{"compound": "rhombohedral perovskite lanthanum aluminate", "system": "P(i) migration, path: the lowest for long-range travel, charge -1", "method": "DFT (r2SCAN)", "remark": "rough, as the host's stress is far from linear; depends on the cell's size; a rival form or path lies close; it may have changed its form; not checked against measurements", "hopping barrier for (001) biaxial strain of +2% [eV]": 0.852, "lowest migration barrier over all orientations with uniaxial stress along [100] giving +1% strain [eV]": 1.304}